Relaxed structures from a DFT study of C on Al's site in Ga3AlP4 (P-43m)

They can include metastable forms and reference structures, such as a clean host or a free molecule. Learned potentials proposed many of the starting structures, and made any amorphous part.

A periodic cell (Al5CGa18P24, charge +1), relaxed in r2SCAN with forces of up to 0.16 eV/Å left:
48
Lattice="-5.4595 -5.4595 5.4595 -5.4595 5.4595 5.4595 -5.4595 0 -10.9189" pbc="T T T"
Ga -8.129 0.063 -8.235
P -6.867 1.419 -6.79
Ga -8.252 -2.784 -5.512
Al -5.492 0 -5.425
Ga -8.256 2.81 -5.412
P -9.773 -4.296 -4.318
P -6.877 -1.421 -4.103
P -12.32 -1.347 -4.052
P -9.554 1.365 -4.092
P -4.065 1.339 -4.044
Ga -10.965 -2.793 -2.787
Ga -10.877 2.818 -2.805
Ga -8.189 -0.02 -2.725
Ga -2.678 -0.039 -2.663
Ga -5.452 2.711 -2.719
P -9.555 -1.432 -1.413
P -4.121 -1.354 -1.354
P -12.266 1.426 -1.429
P -9.567 4.12 -1.356
P -6.828 1.345 -1.349
P -15.227 -1.126 -1.147
Al -10.908 0 -0.063
Ga -8.19 -2.765 -0.001
Ga -8.191 2.729 -0.004
Al -5.47 -0.002 0.065
P -1.148 -1.121 1.141
P -9.549 1.348 1.349
P -12.261 -1.352 1.353
P -6.824 -1.435 1.415
P -4.112 1.425 1.43
P -6.814 4.118 1.352
Ga -13.705 -0.034 2.659
Ga -8.192 -0.021 2.723
Ga -10.929 2.712 2.715
Ga -5.413 -2.796 2.785
Ga -5.505 2.818 2.801
P -12.315 1.341 4.042
P -9.505 -1.42 4.101
P -4.064 -1.345 4.053
P -6.825 1.364 4.089
P -6.612 -4.296 4.313
Al -10.889 0.001 5.422
Ga -8.121 2.812 5.407
C -5.465 -5.441 5.458
Ga -8.13 -2.784 5.51
Al -5.462 0.008 5.46
P -9.51 1.419 6.784
Ga -8.25 0.065 8.233

A periodic cell (Al5CGa18P24, charge -1), relaxed in r2SCAN:
48
Lattice="-5.4595 -5.4595 5.4595 -5.4595 5.4595 5.4595 -5.4595 0 -10.9189" pbc="T T T"
Ga -8.068 0.043 -8.269
P -9.463 -1.346 -6.839
P -6.846 1.481 -6.808
Al -10.905 0 -5.456
Al -5.472 0.076 -5.455
Ga -8.18 -2.705 -5.366
Ga -8.289 2.855 -5.431
P -9.586 -4.065 -4.118
P -6.78 -1.313 -4.071
P -9.539 1.379 -4.082
P -12.291 -1.345 -4.019
Ga -10.891 2.859 -2.836
Ga -10.814 -2.696 -2.713
Ga -5.443 -2.708 -2.713
Ga -8.158 0.027 -2.704
Ga -2.708 0 -2.708
Ga -13.728 0.031 -2.613
P -4.09 -1.357 -1.351
P -12.273 1.474 -1.397
P -9.558 4.17 -1.381
P -9.504 -1.314 -1.309
P -6.807 1.386 -1.331
Ga -8.138 -2.714 0.036
Al -5.447 -0.019 0.048
Al -10.923 0.063 -0.018
Ga -8.216 2.761 -0.015
P -9.531 -4.063 1.38
P -12.295 -1.296 1.378
P -9.545 1.377 1.38
P -4.087 1.367 1.387
P -6.831 4.095 1.354
P -6.773 -1.421 1.465
Ga -10.91 -2.699 2.732
Ga -8.182 -0.02 2.744
Ga -13.667 0.136 2.713
Ga -5.476 2.742 2.74
Ga -5.392 -2.834 2.869
P -9.475 -1.43 4.135
P -12.232 1.375 4.126
P -6.827 1.352 4.096
P -4.442 4.242 4.239
P -6.661 -4.427 4.255
C -5.891 5.025 5.031
Ga -8.059 -2.836 5.522
Al -10.871 -0.032 5.477
Ga -8.172 2.74 5.46
P -6.677 4.247 6.489
P -9.534 1.359 6.836

A periodic cell (Al5CGa18P24, atomic moments summing to 0.5 μB), relaxed in r2SCAN with forces of up to 0.19 eV/Å left:
48
Lattice="-5.4595 -5.4595 5.4595 -5.4595 5.4595 5.4595 -5.4595 0 -10.9189" pbc="T T T"
Ga -8.105 0.061 -8.249
P -9.483 -1.348 -6.839
P -6.849 1.461 -6.805
Al -10.908 0.003 -5.452
Ga -8.195 -2.73 -5.406
Al -5.475 0.049 -5.444
Ga -8.273 2.835 -5.419
P -9.613 -4.124 -4.158
P -6.807 -1.344 -4.078
P -9.54 1.372 -4.084
P -12.296 -1.349 -4.027
Ga -10.88 2.837 -2.824
Ga -10.853 -2.729 -2.737
Ga -5.454 -2.723 -2.723
Ga -8.168 0.006 -2.706
Ga -2.703 -0.019 -2.693
Ga -13.714 0.056 -2.651
P -12.269 1.458 -1.405
P -9.56 4.153 -1.375
P -9.521 -1.353 -1.336
P -4.105 -1.355 -1.349
P -6.818 1.374 -1.337
Ga -8.156 -2.733 0.027
Al -10.916 0.042 -0.028
Ga -8.207 2.753 -0.01
Al -5.461 -0.008 0.055
P -9.524 -4.087 1.398
P -6.789 -1.426 1.449
P -12.282 -1.316 1.373
P -9.544 1.37 1.372
P -4.104 1.396 1.407
P -6.824 4.108 1.352
Ga -10.91 -2.72 2.737
Ga -8.184 -0.019 2.734
Ga -13.672 0.081 2.702
Ga -5.393 -2.816 2.832
Ga -5.495 2.771 2.765
P -9.483 -1.426 4.12
P -12.254 1.367 4.105
P -6.823 1.352 4.095
P -6.651 -4.371 4.269
P -4.385 4.276 4.26
C -5.707 5.224 5.216
Ga -8.151 2.768 5.431
Ga -8.092 -2.814 5.523
Al -10.872 -0.016 5.455
P -6.659 4.28 6.537
P -9.52 1.392 6.811

A periodic cell (Al5CGa18P24, atomic moments summing to 0.5 μB), relaxed in r2SCAN with forces of up to 0.21 eV/Å left:
48
Lattice="-5.4595 -5.4595 5.4595 -5.4595 5.4595 5.4595 -5.4595 0 -10.9189" pbc="T T T"
Ga -8.143 0.033 -8.215
P -6.794 1.352 -6.798
Ga -8.281 -2.824 -5.52
Ga -8.202 2.768 -5.534
Al -5.46 -0.036 -5.413
P -9.842 -4.245 -4.259
P -6.897 -1.442 -4.118
P -9.528 1.385 -4.125
P -4.047 1.325 -4.025
Ga -10.942 -2.754 -2.757
Ga -10.871 2.834 -2.832
Ga -8.196 -0.011 -2.739
Ga -5.458 2.729 -2.732
Ga -2.639 -0.049 -2.632
P -12.276 1.425 -1.476
P -9.558 -1.396 -1.384
P -4.118 -1.38 -1.373
P -6.816 1.333 -1.355
P -9.546 4.094 -1.351
Al -10.927 0.03 -0.069
Ga -8.197 -2.765 -0.002
Al -5.467 -0.047 0.041
Ga -8.159 2.733 0.006
P -1.199 -1.07 1.194
P -12.275 -1.359 1.319
P -9.543 1.35 1.34
P -6.818 -1.461 1.426
P -4.1 1.359 1.363
P -6.773 4.111 1.364
Ga -13.743 -0.044 2.625
Ga -8.178 -0.01 2.725
Ga -10.932 2.706 2.701
Ga -5.387 2.766 2.748
Ga -5.411 -2.83 2.816
P -12.342 1.337 4.016
P -9.534 -1.378 4.094
P -4.066 -1.349 4.056
P -6.796 1.381 4.071
P -6.674 -4.244 4.378
Al -10.904 0.036 5.421
Al -5.44 0.014 5.44
Ga -8.096 2.826 5.41
Ga -8.17 -2.747 5.481
C -5.741 -5.17 5.735
P -6.81 -1.349 6.807
P -9.485 1.416 6.787
Ga -8.205 -0.026 8.178
P -9.574 -1.308 9.575

A periodic cell (Al11CGa36P48, charge +1), relaxed in r2SCAN:
96
Lattice="5.4595 10.9189 5.4595 5.4595 5.4595 -10.9189 -5.4595 10.9189 -5.4595" pbc="T T T"
Ga 0.051 13.726 -13.713
P 1.369 15.035 -12.278
C 5.458 5.475 -10.917
Ga 2.79 8.148 -10.871
Al -0.003 10.937 -10.912
Ga 2.737 13.666 -10.91
Al 0.008 16.403 -10.914
Ga 2.726 19.111 -10.927
P 1.358 12.31 -9.552
P -1.361 15.044 -9.558
P 4.096 15.043 -9.55
P 4.097 20.477 -9.561
P 4.093 9.584 -9.548
P 1.362 17.765 -9.546
Ga 5.421 8.143 -8.251
Ga 2.79 5.534 -8.25
Ga -0.025 8.226 -8.166
Ga 2.726 10.952 -8.18
Ga 0.008 13.692 -8.184
Ga 5.453 13.666 -8.191
Ga 2.731 16.406 -8.176
Ga 5.466 19.12 -8.179
Ga 2.748 21.867 -8.203
Ga -2.789 10.992 -8.129
P 6.817 9.517 -6.877
P 4.126 23.262 -6.877
P 4.096 6.851 -6.811
P 1.362 9.585 -6.821
P -1.351 12.311 -6.824
P 4.101 12.307 -6.816
P 6.819 15.039 -6.825
P 1.357 15.061 -6.801
P 4.09 17.773 -6.805
P 6.861 20.447 -6.8
P 1.375 20.51 -6.832
Ga 2.752 2.766 -5.485
Al 0.008 5.477 -5.461
Ga 2.735 8.233 -5.451
Al 0.004 10.944 -5.451
Al 5.499 10.941 -5.489
Ga -2.793 13.603 -5.499
Ga 2.732 13.681 -5.458
Ga 8.258 13.73 -5.505
Al 5.453 16.4 -5.453
Ga -2.791 8.266 -5.41
Al -0.03 16.4 -5.421
Ga 2.711 19.134 -5.442
P -4.312 12.093 -4.312
P 9.769 15.25 -4.31
P 1.369 6.85 -4.102
P -1.359 9.576 -4.089
P 4.119 9.601 -4.102
P 1.373 12.307 -4.099
P 6.884 12.347 -4.124
P -1.417 14.976 -4.102
P 4.087 15.049 -4.084
P 6.801 17.778 -4.085
P 1.336 17.806 -4.037
P 4.037 20.517 -4.05
Ga -2.787 10.908 -2.785
Ga 0.048 2.687 -2.67
Ga -2.714 5.457 -2.714
Ga 2.74 5.492 -2.733
Ga 0.01 8.206 -2.723
Ga 5.463 8.221 -2.728
Ga 2.741 10.947 -2.731
Ga -0.007 13.653 -2.733
Ga 5.477 13.674 -2.748
Ga 2.716 16.408 -2.712
Ga -0.045 19.189 -2.661
P 1.37 4.125 -1.368
P -1.359 6.844 -1.36
P 4.104 6.848 -1.36
P 1.37 9.583 -1.364
P -1.399 12.287 -1.4
P 4.113 12.313 -1.373
P 1.361 15.018 -1.361
P 6.87 15.058 -1.424
P -1.37 17.741 -1.371
P 4.045 17.8 -1.334
P 1.152 20.707 -1.152
Al 0.003 5.48 0.003
Ga 2.728 8.206 -0.005
Al 0.004 10.94 0.004
Al 5.465 10.942 -0.007
Ga 2.741 13.659 0.008
Al 0 16.382 -0.001
P 6.835 12.317 1.341
P 1.362 6.85 1.363
P 4.096 9.579 1.358
P 1.404 12.297 1.404
P 4.12 14.987 1.403
P 1.371 17.739 1.368
Ga 2.716 5.458 2.716
Ga 2.789 10.906 2.787
P 4.308 12.096 4.309

A periodic cell (Al11CGa36P48, charge -1), relaxed in r2SCAN with forces of up to 0.10 eV/Å left:
96
Lattice="5.4595 10.9189 5.4595 5.4595 5.4595 -10.9189 -5.4595 10.9189 -5.4595" pbc="T T T"
Ga 0.031 13.767 -13.767
P 1.381 15.06 -12.313
P 4.084 23.187 -12.292
Ga 2.853 8.064 -10.878
Ga -2.718 13.656 -10.938
Ga 2.711 13.663 -10.939
Al -0.002 16.379 -10.932
Ga 2.752 19.128 -10.899
P 1.357 12.283 -9.563
P 6.816 12.269 -9.561
P -1.367 15.017 -9.557
P 4.083 15.019 -9.562
P 1.364 17.75 -9.564
P 4.127 9.533 -9.53
P 4.119 20.484 -9.527
Ga 2.854 5.492 -8.303
Ga -0.021 8.197 -8.176
Ga 5.575 8.186 -8.191
Ga 2.734 10.908 -8.202
Ga -0.016 13.637 -8.185
Ga 5.44 13.636 -8.205
Ga 2.725 16.387 -8.188
Ga 5.485 19.108 -8.163
Ga 2.747 21.86 -8.182
Ga -2.846 10.95 -8.063
P 4.138 23.265 -6.883
P 4.13 6.851 -6.844
P 1.361 9.559 -6.827
P 6.84 9.589 -6.779
P -1.386 12.309 -6.787
P 4.088 12.28 -6.821
P 1.362 15.014 -6.829
P 6.796 14.996 -6.843
P 4.097 17.75 -6.811
P 6.891 20.412 -6.774
P 1.374 20.485 -6.828
C 10.45 15.891 -5.926
Ga 2.731 8.179 -5.474
Al -0.014 10.919 -5.46
Ga 8.181 13.644 -5.484
Ga 2.725 13.651 -5.455
Al 0.019 16.393 -5.457
Al 5.462 16.369 -5.461
Al 5.453 21.831 -5.46
Ga -2.85 8.307 -5.428
Al 5.459 10.933 -5.438
Ga 2.738 19.128 -5.444
Ga -2.733 13.646 -5.343
P 9.676 15.136 -4.458
P 1.356 6.823 -4.101
P -1.395 9.599 -4.076
P 4.087 9.553 -4.096
P -4.133 12.272 -4.132
P 1.355 12.289 -4.094
P 6.824 12.297 -4.081
P -1.321 15.047 -4.078
P 4.089 15.026 -4.085
P 6.81 17.744 -4.087
P 1.378 17.758 -4.094
P 4.031 20.517 -4.028
Ga -2.713 5.436 -2.712
Ga 2.716 5.447 -2.725
Ga -0.021 8.201 -2.747
Ga 5.463 8.192 -2.732
Ga 2.73 10.927 -2.732
Ga -2.745 11.045 -2.743
Ga 0.019 13.668 -2.705
Ga 5.473 13.669 -2.722
Ga -2.726 16.368 -2.725
Ga 2.735 16.4 -2.711
Ga -0.028 19.103 -2.736
Ga 0.039 2.604 -2.604
P -1.362 6.828 -1.36
P 4.097 6.82 -1.371
P 1.356 9.558 -1.375
P 4.107 12.291 -1.362
P 6.889 15.057 -1.428
P 1.388 4.073 -1.331
P -1.329 12.309 -1.328
P 1.391 15.025 -1.339
P 4.035 17.805 -1.321
P 1 20.595 -1.242
Al -0.005 5.439 -0.003
Ga 2.713 8.175 -0.018
Al 0.015 10.924 0.016
Al 5.457 10.91 0.004
Ga 2.755 13.648 0.027
Al 0.003 16.387 0.004
Al 5.458 16.372 -0.005
P 4.074 9.536 1.337
P 1.38 12.287 1.381
P 6.83 12.284 1.352
P 4.145 14.951 1.433
P 1.376 17.731 1.377
Ga 2.735 10.89 2.736
P 4.232 11.92 4.233

A periodic cell (Al11CGa36P48, atomic moments summing to 0.5 μB), relaxed in r2SCAN with forces of up to 0.16 eV/Å left:
96
Lattice="5.4595 10.9189 5.4595 5.4595 5.4595 -10.9189 -5.4595 10.9189 -5.4595" pbc="T T T"
Ga 0.05 13.75 -13.747
P 1.38 15.056 -12.302
Ga 2.821 8.099 -10.867
Al 0.001 10.931 -10.914
Ga 2.72 13.664 -10.93
Al 0.002 16.39 -10.924
Ga 2.75 19.133 -10.903
P 1.361 12.296 -9.556
P -1.366 15.027 -9.558
P 4.087 15.031 -9.558
P 1.366 17.76 -9.56
P 4.12 9.549 -9.537
P 4.117 20.491 -9.53
Ga 2.818 5.521 -8.285
Ga -0.028 8.215 -8.171
Ga 5.534 8.182 -8.202
Ga 2.731 10.92 -8.196
Ga 5.442 13.646 -8.201
Ga -0.009 13.655 -8.185
Ga 2.726 16.397 -8.183
Ga 5.483 19.12 -8.16
Ga 2.753 21.875 -8.185
Ga -2.827 10.979 -8.1
P 4.141 23.274 -6.879
P 4.121 6.85 -6.837
P 1.362 9.568 -6.826
P 6.837 9.577 -6.804
P -1.377 12.308 -6.799
P 4.091 12.29 -6.819
P 1.358 15.034 -6.817
P 6.8 15.015 -6.839
P 4.091 17.765 -6.808
P 6.885 20.431 -6.778
P 1.376 20.501 -6.833
C 10.639 16.099 -5.737
Ga 2.747 2.755 -5.487
Al 0.005 5.471 -5.457
Ga 2.733 8.196 -5.468
Al -0.005 10.93 -5.457
Al 5.478 10.947 -5.452
Ga 2.727 13.665 -5.455
Ga 8.207 13.678 -5.498
Al 5.452 16.384 -5.46
Ga -2.827 8.29 -5.409
Ga -2.741 13.642 -5.385
Al 0.007 16.408 -5.44
Ga 2.731 19.145 -5.441
P 9.704 15.177 -4.397
P 1.364 6.836 -4.098
P -1.381 9.596 -4.079
P 4.101 9.574 -4.101
P -4.142 12.255 -4.143
P 1.36 12.301 -4.094
P 6.852 12.33 -4.093
P -1.343 15.036 -4.082
P 4.086 15.041 -4.083
P 1.367 17.79 -4.068
P 6.797 17.762 -4.089
P 4.036 20.528 -4.036
Ga -2.71 5.443 -2.71
Ga 2.724 5.46 -2.728
Ga -0.01 8.204 -2.739
Ga 5.464 8.205 -2.732
Ga 2.735 10.938 -2.732
Ga -2.743 11.01 -2.743
Ga 0.016 13.673 -2.709
Ga 5.478 13.685 -2.729
Ga -2.729 16.377 -2.729
Ga 2.733 16.416 -2.706
Ga -0.04 19.138 -2.712
Ga 0.053 2.638 -2.636
P -1.361 6.835 -1.361
P 4.1 6.832 -1.369
P 1.361 9.572 -1.372
P 4.112 12.307 -1.369
P 6.883 15.068 -1.424
P -1.37 17.738 -1.369
P 1.383 4.09 -1.339
P -1.339 12.312 -1.339
P 1.39 15.03 -1.343
P 4.041 17.814 -1.319
P 1.063 20.635 -1.215
Al -0.002 5.456 -0.002
Ga 2.717 8.186 -0.017
Al 0.019 10.934 0.019
Al 5.458 10.925 -0.007
Ga 2.759 13.66 0.025
Al 0.004 16.385 0.003
P 4.08 9.556 1.34
P 6.83 12.302 1.338
P 1.359 6.826 1.36
P 1.396 12.299 1.396
P 4.142 14.97 1.427
P 1.376 17.732 1.375
Ga 2.751 10.895 2.752
P 4.254 11.996 4.255

A periodic cell (Al11CGa36P48, atomic moments summing to 0.5 μB), relaxed in r2SCAN:
96
Lattice="5.4595 10.9189 5.4595 5.4595 5.4595 -10.9189 -5.4595 10.9189 -5.4595" pbc="T T T"
P 1.063 17.61 -15.158
Ga 0.058 13.75 -13.745
Ga 2.641 16.347 -13.731
P 1.364 15.029 -12.27
Ga 2.755 8.187 -10.881
Al 5.46 10.937 -10.913
Ga -2.709 13.644 -10.929
Ga 2.735 13.651 -10.918
Al -0.004 16.392 -10.907
Ga 2.738 19.102 -10.932
C 5.17 5.762 -10.616
P 1.355 12.295 -9.562
P -1.368 15.023 -9.551
P 4.103 15.022 -9.562
P 1.369 17.753 -9.553
P 4.12 20.462 -9.571
P 4.087 9.593 -9.539
Ga 2.755 5.51 -8.196
Ga 5.425 8.191 -8.195
Ga 2.72 10.946 -8.178
Ga -0.014 13.647 -8.186
Ga 5.465 13.653 -8.195
Ga 2.734 16.379 -8.191
Ga 0.016 19.129 -8.187
Ga 5.489 19.096 -8.199
Ga 2.767 21.855 -8.212
P 4.138 23.268 -6.899
P 4.088 6.854 -6.792
P 6.833 9.548 -6.844
P 1.356 9.57 -6.826
P -1.384 12.265 -6.837
P 4.107 12.295 -6.82
P 1.362 15.01 -6.832
P 6.825 15.024 -6.825
P 4.11 17.742 -6.835
P 1.393 20.498 -6.834
P 6.858 20.459 -6.833
P 9.715 17.606 -6.522
Al -0.008 10.929 -5.457
Al 5.511 10.954 -5.468
Ga -2.833 13.564 -5.501
Ga 2.735 13.654 -5.459
Ga 8.303 13.753 -5.51
Al -0.028 16.341 -5.461
Al 5.465 16.387 -5.454
Ga 2.738 19.098 -5.47
Al 5.478 21.856 -5.503
Al 0.026 5.427 -5.44
Ga 2.732 8.23 -5.442
P 9.713 15.326 -4.242
P 1.365 6.845 -4.097
P -1.381 9.552 -4.121
P 4.127 9.596 -4.096
P 1.366 12.292 -4.098
P 6.919 12.353 -4.13
P -1.43 14.948 -4.115
P 4.107 15.013 -4.098
P 1.368 17.709 -4.121
P 6.816 17.762 -4.087
P 4.111 20.481 -4.133
Ga -2.713 5.46 -2.74
Ga 2.739 5.487 -2.732
Ga -0.004 8.212 -2.732
Ga 2.747 10.941 -2.729
Ga -0.012 13.644 -2.732
Ga 5.497 13.654 -2.748
Ga -2.719 16.383 -2.736
Ga 2.739 16.371 -2.732
Ga 0.091 19.124 -2.72
Ga 5.449 19.113 -2.729
Ga 2.722 21.768 -2.722
Ga 0.056 2.646 -2.631
P 1.369 4.122 -1.365
P -1.359 6.836 -1.368
P 4.109 6.841 -1.361
P 1.377 9.572 -1.369
P -1.406 12.262 -1.415
P 4.129 12.296 -1.372
P 1.372 15.001 -1.362
P 6.864 15.02 -1.385
P 4.119 17.71 -1.359
P -1.324 17.756 -1.391
P 1.331 20.523 -1.328
Ga 2.723 19.126 -0.078
Ga 2.746 8.213 0.008
Al 0.012 10.93 -0.001
Al 5.481 10.927 0.004
Ga 2.756 13.643 0.011
Al 0.016 16.385 -0.007
P 1.394 17.758 1.334
P 1.375 6.84 1.359
P 4.137 9.554 1.38
P 1.435 12.261 1.404
P 6.856 12.272 1.371
P 4.131 14.955 1.423
Ga 2.829 10.885 2.824

A periodic cell (Al5CGa18P24, atomic moments summing to 0.4 μB), relaxed in r2SCAN with forces of up to 0.31 eV/Å left:
48
Lattice="-5.4595 -5.4595 5.4595 -5.4595 5.4595 5.4595 -5.4595 0 -10.9189" pbc="T T T"
Ga -8.12 0.043 -8.25
P -6.852 1.404 -6.803
Ga -8.257 -2.788 -5.489
Al -5.484 0.002 -5.435
Ga -8.259 2.809 -5.45
P -9.756 -4.276 -4.298
P -12.314 -1.353 -4.056
P -6.862 -1.41 -4.102
P -4.07 1.345 -4.051
P -9.554 1.375 -4.098
Ga -10.94 -2.8 -2.795
Ga -10.904 2.815 -2.808
Ga -8.194 -0.018 -2.735
Ga -5.459 2.719 -2.726
Ga -2.661 -0.01 -2.649
P -9.557 -1.414 -1.404
P -4.103 -1.354 -1.354
P -6.833 1.347 -1.354
P -12.274 1.414 -1.414
P -9.567 4.115 -1.367
Al -10.916 0.001 -0.05
Ga -8.19 -2.755 -0.001
Ga -8.19 2.738 -0.001
Al -5.464 -0.003 0.051
P -1.163 -1.151 1.155
P -12.28 -1.353 1.352
P -6.823 -1.419 1.408
P -9.546 1.349 1.354
P -4.105 1.412 1.409
P -6.812 4.115 1.364
Ga -13.723 -0.006 2.647
Ga -8.186 -0.018 2.733
Ga -10.922 2.719 2.723
Ga -5.436 -2.803 2.796
Ga -5.472 2.815 2.802
P -12.311 1.347 4.048
P -9.52 -1.407 4.101
P -4.065 -1.351 4.054
P -6.822 1.374 4.093
P -6.63 -4.28 4.302
Al -10.899 0.005 5.432
Ga -8.12 2.808 5.44
C -5.467 -5.449 5.463
Ga -8.125 -2.787 5.486
Al -5.46 0.005 5.458
P -9.525 1.404 6.799
Ga -8.259 0.039 8.246
P -9.759 -1.155 9.757

A periodic cell (Al5CGa18P24, charge +1), relaxed in HSE06:
48
Lattice="-5.4595 -5.4595 5.4595 -5.4595 5.4595 5.4595 -5.4595 0 -10.9189" pbc="T T T"
Ga -8.123 0.081 -8.239
P -6.87 1.425 -6.774
Ga -8.254 -2.794 -5.525
Al -5.496 0.002 -5.417
Ga -8.264 2.817 -5.406
P -9.773 -4.297 -4.312
P -6.888 -1.428 -4.113
P -9.547 1.351 -4.091
P -4.061 1.336 -4.042
Ga -10.981 -2.793 -2.793
Ga -10.863 2.822 -2.814
Ga -8.184 -0.028 -2.717
Ga -2.672 -0.04 -2.659
Ga -5.444 2.714 -2.715
P -9.563 -1.442 -1.418
P -4.126 -1.352 -1.355
P -12.255 1.43 -1.443
P -6.824 1.348 -1.346
P -9.571 4.121 -1.346
Al -10.91 -0.002 -0.072
Ga -8.19 -2.767 -0.003
Ga -8.188 2.732 0.001
Al -5.474 -0.004 0.067
P -1.15 -1.118 1.144
P -9.558 1.347 1.343
P -6.807 4.124 1.349
P -12.254 -1.354 1.351
P -6.818 -1.444 1.417
P -4.127 1.429 1.433
Ga -13.709 -0.045 2.657
Ga -8.196 -0.027 2.715
Ga -10.935 2.714 2.712
Ga -5.404 -2.794 2.793
Ga -5.512 2.82 2.81
P -4.049 -1.333 4.046
P -12.32 1.335 4.037
P -9.495 -1.424 4.112
P -6.831 1.352 4.088
P -6.608 -4.298 4.316
Al -10.885 0.005 5.417
Ga -8.117 2.817 5.401
C -5.464 -5.439 5.465
Ga -8.127 -2.791 5.522
Al -5.458 0.003 5.456
P -9.509 1.427 6.777
P -6.868 -1.331 6.866
Ga -8.257 0.072 8.235
P -9.772 -1.12 9.773

A periodic cell (Al5CGa18P24, net moment 1 μB), relaxed in HSE06 with forces of up to 0.12 eV/Å left:
48
Lattice="-5.4595 -5.4595 5.4595 -5.4595 5.4595 5.4595 -5.4595 0 -10.9189" pbc="T T T"
Ga -8.095 0.066 -8.254
P -9.471 -1.342 -6.844
P -6.856 1.471 -6.801
Al -10.916 -0.012 -5.458
Ga -8.198 -2.731 -5.403
Al -5.476 0.058 -5.448
Ga -8.28 2.833 -5.407
P -9.615 -4.127 -4.16
P -6.806 -1.338 -4.086
P -9.55 1.353 -4.088
P -12.299 -1.346 -4.016
Ga -10.871 2.839 -2.829
Ga -10.852 -2.733 -2.738
Ga -5.461 -2.719 -2.721
Ga -8.166 0.005 -2.703
Ga -2.703 -0.016 -2.702
Ga -13.714 0.058 -2.641
P -4.106 -1.348 -1.353
P -12.267 1.469 -1.409
P -9.561 4.161 -1.374
P -9.533 -1.347 -1.335
P -6.806 1.369 -1.333
Ga -8.155 -2.726 0.021
Al -10.919 0.053 -0.028
Ga -8.21 2.748 -0.018
Al -5.46 -0.014 0.064
P -6.827 4.106 1.343
P -9.524 -4.08 1.392
P -12.281 -1.309 1.37
P -9.546 1.373 1.376
P -4.106 1.399 1.41
P -6.785 -1.435 1.458
Ga -10.911 -2.715 2.736
Ga -8.188 -0.027 2.735
Ga -13.672 0.087 2.701
Ga -5.382 -2.82 2.839
Ga -5.503 2.773 2.765
P -9.478 -1.436 4.128
P -6.828 1.347 4.094
P -12.251 1.36 4.112
P -6.652 -4.376 4.266
P -4.385 4.271 4.26
C -5.712 5.215 5.209
Ga -8.152 2.771 5.427
Ga -8.083 -2.818 5.529
Al -10.865 -0.018 5.457
P -6.658 4.277 6.535
P -9.512 1.39 6.811

A periodic cell (Al5CGa18P24, charge -1), relaxed in HSE06 with forces of up to 0.13 eV/Å left:
48
Lattice="-5.4595 -5.4595 5.4595 -5.4595 5.4595 5.4595 -5.4595 0 -10.9189" pbc="T T T"
Ga -8.058 0.048 -8.274
P -9.447 -1.34 -6.838
P -6.855 1.502 -6.812
Al -10.915 -0.022 -5.456
Al -5.47 0.091 -5.472
Ga -8.179 -2.707 -5.358
Ga -8.299 2.858 -5.417
P -9.588 -4.08 -4.136
P -6.771 -1.298 -4.085
P -9.554 1.363 -4.086
P -12.296 -1.348 -3.995
Ga -10.887 2.865 -2.84
Ga -10.801 -2.708 -2.723
Ga -5.457 -2.706 -2.712
Ga -8.165 0.019 -2.706
Ga -2.71 0.003 -2.711
Ga -13.733 0.041 -2.604
P -4.094 -1.356 -1.353
P -12.273 1.488 -1.4
P -9.55 4.177 -1.384
P -9.529 -1.303 -1.302
P -6.803 1.375 -1.334
Ga -8.145 -2.707 0.026
Al -10.931 0.083 -0.009
Ga -8.216 2.756 -0.021
Al -5.45 -0.026 0.054
P -6.835 4.094 1.347
P -9.532 -4.06 1.373
P -12.295 -1.287 1.382
P -9.542 1.381 1.392
P -4.085 1.367 1.387
P -6.766 -1.439 1.471
Ga -10.912 -2.7 2.731
Ga -8.174 -0.028 2.744
Ga -13.667 0.151 2.711
Ga -5.477 2.746 2.739
Ga -5.38 -2.84 2.883
P -9.465 -1.443 4.136
P -6.822 1.349 4.098
P -12.225 1.366 4.141
P -4.442 4.24 4.24
P -6.665 -4.432 4.252
C -5.894 5.021 5.027
Ga -8.046 -2.84 5.527
Al -10.861 -0.04 5.477
Ga -8.171 2.742 5.458
P -6.677 4.246 6.484
P -9.534 1.361 6.834

A periodic cell (Al5CGa18P24, charge +1), relaxed in DD-RSH-CAM with forces of up to 0.10 eV/Å left:
48
Lattice="-5.4595 -5.4595 5.4595 -5.4595 5.4595 5.4595 -5.4595 0 -10.9189" pbc="T T T"
Ga -8.12 0.079 -8.24
P -6.868 1.424 -6.769
Ga -8.257 -2.797 -5.525
Al -5.497 0.002 -5.415
Ga -8.267 2.82 -5.406
P -9.779 -4.303 -4.318
P -6.887 -1.427 -4.116
P -9.549 1.347 -4.093
P -4.063 1.332 -4.043
Ga -10.981 -2.797 -2.795
Ga -10.863 2.825 -2.817
Ga -8.183 -0.028 -2.717
Ga -2.67 -0.039 -2.657
Ga -5.444 2.715 -2.715
P -9.566 -1.442 -1.418
P -4.13 -1.348 -1.351
P -12.252 1.429 -1.443
P -6.82 1.345 -1.342
P -9.574 4.126 -1.342
Al -10.909 -0.002 -0.076
Ga -8.19 -2.767 -0.003
Ga -8.189 2.734 0.001
Al -5.474 -0.004 0.071
P -1.144 -1.112 1.138
P -12.249 -1.35 1.347
P -9.561 1.344 1.339
P -6.804 4.128 1.345
P -6.816 -1.444 1.417
P -4.13 1.427 1.433
Ga -13.711 -0.043 2.655
Ga -8.197 -0.027 2.715
Ga -10.935 2.714 2.712
Ga -5.403 -2.798 2.795
Ga -5.512 2.822 2.812
P -4.051 -1.33 4.048
P -12.318 1.332 4.039
P -9.496 -1.423 4.115
P -6.829 1.348 4.09
P -6.603 -4.303 4.322
Al -10.883 0.006 5.415
Ga -8.114 2.82 5.401
C -5.464 -5.439 5.464
Ga -8.125 -2.794 5.521
Al -5.458 0.002 5.456
P -9.51 1.425 6.772
P -6.866 -1.328 6.865
Ga -8.26 0.071 8.236
P -9.778 -1.115 9.778
